Crystal; Space group; Theory; Result
TlHg2AlCl4; P1; r²SCAN+rVV10; "3p-projected electron count per Cl site in the occupied bands 5.5; Cl 3p-band center vs. VBM (occupied states) -4.00 eV"
CrZrVO6; P4_2nm; r²SCAN+U; "3d-projected electron count per Cr site in the occupied bands 4.0; Cr 3d-band center vs. VBM (occupied states) -2.43 eV; 4d-projected electron count per Zr site in the occupied bands 1.7; Zr 4d-band center vs. VBM (occupied states) -4.18 eV; 3d-projected electron count per V site in the occupied bands 2.8; V 3d-band center vs. VBM (occupied states) -4.48 eV"
Rb2KYbF6; P2_1/c; r²SCAN shifted to the HSE06 gap; "zero-frequency electronic refractive index 1.36; ion-clamped dielectric constant 1.85; refractive index at 589 nm 1.36; long-wavelength Δn 0.002; 589 nm birefringence 0.002; Vd 170"
kukharenkoite-(La) (Ba2La(CO3)3F); -; GW (G₀W₀@r²SCAN); "spectral weight of the quasiparticle peak at the VBM 0.79; QP weight at the CBM 0.84"